Calculated properties

GGA-PBEsol run on B1 NpSb finished: largest local magnetic moment (spin contribution) = 3.598 μB; vs experiment: ordered moment = 2.5 μB (NaCl type, for Np)
GGA-PBEsol run on CsSnI₂Br perovskite (P4/mmm) (remark: doubtful) finished: energy difference ΔE with respect to the Pmmm phase = -23.66 meV per atom
HSE run on Ag2ReF6 (P-3m1) finished: largest local magnetic moment (spin contribution) = 1.518 μB
GW (G₀W₀@HSE06) run on CSe₂ (Pbcn) finished: calculated Eg (direct) = 4.853 eV
HSE run on Ba₂SrI₆ (P-62m), +0.8% uniaxial strain parallel to [11-20] finished: calculated band gap Eg = 3.8 eV
EAM (force field) run on Co5CuTi6 (Cmmm), -2% biaxial strain in the (100) plane finished: atomic volume = 14 Å3/atom
GFN1-xTB (tight binding) run on B₂PAs (I-42d), under uniaxial strain of +1.6% in the [001] direction, other dimensions fixed finished: orientationally averaged effective hole mass (harmonic average) = 0.219 m0, elastic strain energy = 2.899 meV per atom, tension-positive uniaxial stress = 4.598 GPa
HSE run on In₆GaN₇ (R3), +2.4% uniaxial strain parallel to [1-100] finished: calculated Eg (direct) = 0.631 eV
PET-OMat-S (machine-learned potential) run on LaCuInGa₂ (Imm2) finished: ΔEf = -0.5 eV per atom
r²SCAN run on Ru₅RhPt₂ (P3m1), +2.25% uniaxial strain parallel to [11-20] finished: mean density of states in a window of roughly ±0.2 eV centred on EF = 1.009 states/eV per atom, elastic strain energy = 8.173 meV per atom, tension-positive uniaxial stress = 8.132 GPa
GGA-PBEsol run on V₃Fe (Pm-3n), lattice fixed to that of V₃Rh finished: net spin moment = 0.0 μB/atom
AM05 run on NbMoB₂ (Amm2) finished: atomic volume = 11 Å3/atom
r²SCAN run on Mn₄NiCu₅ (P3m1) (remark: not the ground state) finished: mean density of states in a window of roughly ±0.2 eV centred on EF = 0.564 states/eV per atom, degree of spin polarisation around EF = -40.07 %, largest local magnetic moment (spin contribution) = 3.824 μB
DFT-LDA run on MoCr₄In (F-43m), lattice fixed to that of MoCr₄Al finished: calculated band gap Eg = 0.0 eV
GGA-PBEsol run on TaCrPt₆ (P-6m2) finished: lowest zone-centre optic mode frequency (negative when imaginary) = 62.43 cm^-1
HSE run on K₂HfBr₅I (I4mm), lattice fixed to that of Tl₂HfBr₅I finished: strong-absorption edge at α = 10 × 10⁴ cm⁻¹ = 4.006 eV, optical reflectivity at a wavelength of 589 nm = 10.94 %, n at 589 nm = 1.988, absorption index k at 589 nm = 0.000, n at 193 nm = 2.168, absorption index k at 193 nm = 0.400